Task: estimate the HSE12 result for the (10-10) surface of CmCl3 (space group P63/m) (19.1 Å film).
Answer: maximum spin magnetic moment on a single atom 6.794 μB

Q: What does HISS give for the (10$\bar{1}$1) facet of karelianite (V$_{2}$O$_{3}$) (4.0 Å slab)?
A: The maximum spin magnetic moment on a single atom is 1.456 μB.

Task: estimate the PBEsol+SOC result for CuZrF$_{6}$ (space group C2/m).
Answer: maximum spin magnetic moment on a single atom 0.760 μB and largest orbital moment magnitude on any atom 0.080 μB

Q: What does HISS give for K2MnHgCl6 (space group P-1) (remark: not the ground state)?
A: The maximum spin magnetic moment on a single atom is 4.619 μB.

Task: estimate the PBEsol+U result for KBaVF$_{6}$ (space group P3m1).
Answer: maximum spin magnetic moment on a single atom 1.876 μB

Q: What does r2SCAN+rVV10 give for the (110) surface of Mn2Fe3Pt2Ni3 (space group P4mm) (5.5 Å film) (remark: not the ground state)?
A: The maximum spin magnetic moment on a single atom is 4.447 μB.

Task: estimate the TASK result for CaCr$_{2}$Se$_{4}$ (space group P2/m).
Answer: maximum spin magnetic moment on a single atom 3.183 μB

Q: What does r2SCAN give for a neutral missing Ga atom (site 3 of 4) in Ga$_{4}$Al$_{2}$N$_{5}$P (space group Cm) (36-atom supercell)?
A: The maximum spin magnetic moment on a single atom is 0.552 μB.